Calculated properties

monoclinic RuCuBaF7 in Cc; r²SCAN; net moment 0.20 μB/atom
monoclinic Rb2GeTe3 in C2/m; r²SCAN+rVV10; mean Bader basin volume (Rb) 31.3 Å³; mean Bader basin volume (Ge) 20.6 Å³; mean Bader basin volume (Te) 54.0 Å³
monoclinic Sn3GaRh2Ca2 in Cm; r²SCAN; width of hyperbolic range 0.00 eV; mean interband ε2 from 800 to 2500 nm 28
K3PdCl5 in P4/mbm; r²SCAN+rVV10; mean electron mass 5.70 m_e
LaVF6 in Fm-3m; r²SCAN+U; quadrupole coupling size (V) 10.7 MHz; highest NQR line (V) 2.29 MHz; field gradient Vzz (F) 7.02 ×10²¹ V/m²; field gradient's asymmetry (F) 0.25
half-Heusler SnInLi; r²SCAN; electrons per atom (filled shells, In 5s) 1.2; band centre from the Fermi level (filled shells, In 5s) -6.69 eV; electrons per atom (filled shells, In 5p) 2.4; band centre from the Fermi level (filled shells, In 5p) -3.44 eV; electrons per atom (filled shells, Sn 5s) 1.3; band centre from the Fermi level (filled shells, Sn 5s) -7.96 eV
double perovskite ReDyBa2O6; r²SCAN; interband ε2 (0.5 eV) 0.50; interband ε2 (0.75 eV) 0.03; interband ε2 (1 eV) 0.04; interband ε2 (1.25 eV) 3.2; interband ε2 (1.5 eV) 7.1; interband ε2 (2 eV) 0.02
hexagonal Al3CrY3Ge2 in P-62m; r²SCAN; volume 20.0 Å³/atom
hexagonal VZrB4 in P6/mmm; r²SCAN; resistivity times mean free path along worst axis 12.0 ×10⁻¹⁶ Ω m²
SrAg5Te4 in Immm; r²SCAN+rVV10; states at the Fermi level per eV per atom of its element (Ag 4d) 0.17; states at the Fermi level per eV per atom of its element (Sr 4d) 0.19; states at the Fermi level per eV per atom of its element (Te 5s) 0.030; states at the Fermi level per eV per atom of its element (Te 5p) 0.85
rhombohedral AgRhBa6 in R-3; r²SCAN; net moment 0.07 μB/atom
tetragonal ZnCuIrTi in I-4m2; r²SCAN; absorption of a small sphere in water (400 to 700 nm) 11 μm²/μm³; absorption of a small sphere in water (700 to 1350 nm) 3.5 μm²/μm³
cubic FeCaNaH6 in F-43m; r²SCAN; energy of formation -0.35 eV/atom
Mn4CoIrSi2 in P-4m2; r²SCAN; field gradient Vzz (Co) 2.04 ×10²¹ V/m²; field gradient's asymmetry (Co) 0.00; quadrupole coupling size (Co) 20.7 MHz; highest NQR line (Co) 4.43 MHz; field gradient Vzz (Si) 0.47 ×10²¹ V/m²; field gradient's asymmetry (Si) 0.80
monoclinic CrNaCs2O4 in P2_1; r²SCAN+U; mean electron mass 15.00 m_e
vacancy-ordered double perovskite SnRb2Br6 in Fm-3m; r²SCAN+SOC; valence split off energy 0.32 eV; valence spin splitting 0.00 meV; valence spin splitting coefficient α 0.00 eV Å; conduction spin splitting 0.00 meV; conduction spin splitting coefficient α 0.00 eV Å